Crystal	Case	Functional	Remark	Result
MoCl<sub>5</sub>* dissociation to MoCl<sub>4</sub>* + Cl* on CO/Mo(110) with 5.3 CO species/nm²	1.12 nm² surface supercell	rev-vdW-DF2	this method missed its lab check on clean surfaces' barriers; any barrier to entering the layer is left out	energy of the activated complex relative to the reactant in the gas phase -5.54 eV
elementary step *SiH<sub>3</sub>N(CH<sub>3</sub>)<sub>2</sub> → *SiH<sub>2</sub>N(CH<sub>3</sub>)<sub>2</sub> + *H on Si-terminated C54-TiSi<sub>2</sub>(111) in the presence of 3.7 preadsorbed N(CH<sub>3</sub>)<sub>2</sub> per nm²	1.36 nm² surface supercell	r2SCAN+rVV10//rev-vdW-DF2	the same calculation in rev-vdW-DF2 missed its lab check on clean surfaces' barriers; the layer rearranges into a higher form than its reference, and a lower one may exist; it binds differently on the clean surface	TS energy shift, covered minus clean surface, gas-referenced 1.25 eV
clean Ir(111)	band of the antisymmetric deformation of CH3 bonded to Si (6 modes per cell) at the reacting site after the step SiHMe3 → SiMe3* + H*, 1.0 nm² supercell	r2SCAN+rVV10	such values missed their lab check in r2SCAN+rVV10; the product may have lower forms	intensity-weighted mean harmonic frequency 1430 cm⁻¹; harmonic wavenumber after deuteration (H → D) 1032 cm⁻¹
a-In–Ga–Zn–O with cation ratio In:Ga:Zn = 1:2:1	O atom (bonded to 2 In and 1 Zn; 2.93 Å from the defect) at an O vacancy holding one H (charge +1; as H on metal; the missing O was bonded to 2 In, 1 Ga and 1 Zn; nearest metals Zn at 2.0 Å, In at 2.2 Å, In at 2.3 Å, Ga at 2.5 Å and In at 3.3 Å)	HSE06 on r2SCAN geometries	such values missed their lab check; a learned potential made the glass	¹⁷O NMR quadrupolar coupling parameter C_Q 5.02 MHz